Calculated properties

(001)-oriented HgPt₂Sc₂ surface (space group Pmmn) by r2SCAN+rVV10 => E_vac − EF 4.07 eV
CsLiPt3Ga4 (space group P4/mmm), (001) surface by DFT-PBE => E_vac − EF 1.73 eV
(101)-oriented Mg₂BaSi₂ surface (space group I4/mmm) by DFT-r2SCAN => E_vac − EF 1.93 eV
BaPtHg (space group P4/nmm), (100) surface by DFT-r2SCAN => E_vac − EF 3.28 eV